Calculated properties

[DFT (r2SCAN)] Pd5Cu2Au4 [C2/m]: states at the Fermi level = 0.48 per eV per atom
[r2SCAN+rVV10] Na₂CeSb₂Se₆ [No. 12]: shear modulus = 18.8 GPa, Young's modulus = 47.0 GPa, Poisson ratio = 0.25, density = 4.92 g/cm³, hydrostatic bulk modulus = 29.3 GPa, universal anisotropy index = 0.88
[DFT (r2SCAN)] CsHP₂O₆ [No. 2]: nearest neighbours (H–O) = 1.05 Å, nearest neighbours (P–O) = 1.47 Å, nearest neighbours (Cs–O) = 3.06 Å
[DFT (r2SCAN)] La2Pt4GaAs3 [P-4m2]: states at the Fermi level per eV per atom of its element (La 5d) = 0.38, states at the Fermi level per eV per atom of its element (La 4f) = 0.099, states at the Fermi level per eV per atom of its element (Pt 5d) = 0.27, states at the Fermi level per eV per atom of its element (Ga 4s) = 0.091, states at the Fermi level per eV per atom of its element (Ga 4p) = 0.30, states at the Fermi level per eV per atom of its element (As 4s) = 0.045
[r2SCAN+U+rVV10] LiTl₂MnCl₅ [No. 36]: mean electron mass = 0.66 m_e
[DFT (r2SCAN)] Ca₆AgGa₅ [No. 65]: absorption of a small sphere in water (400 to 700 nm) = 28 μm²/μm³, absorption of a small sphere in water (700 to 1350 nm) = 5.5 μm²/μm³
[r2SCAN+U] CrTiMoO₆ [No. 102]: elastic constant (C11) = 310 GPa, elastic constant (C12) = 208 GPa, elastic constant (C13) = 168 GPa, elastic constant (C33) = 433 GPa, elastic constant (C44) = 124 GPa, elastic constant (C66) = 228 GPa
[DFT (r2SCAN)] Hf3Zr2Si4 [P21/c]: field gradient Vzz (Zr) = -3.38 ×10²¹ V/m², field gradient's asymmetry (Zr) = 0.69, quadrupole coupling size (Zr) = 14.4 MHz, highest NQR line (Zr) = 4.01 MHz